| compound | system | functional | remark | vertical emission energy if radiative (hole capture at charge +1) [eV] | vertical photoionization energy (hole release from charge +2) [eV] |
|---|---|---|---|---|---|
| baddeleyite-type HfO2 | phosphorus replacing oxygen, O site, CN = 3 (Hf), d_avg = 2.08 Å, M = 1 μB (q = +2), 0 μB (q = +1), metastable at q = +1 | HSE06 hybrid DFT | it has rearranged away from the named sites; one charge is never the lowest (negative U); the host also self-traps holes; such energies were too low in their lab check | 1.68 | 3.63 |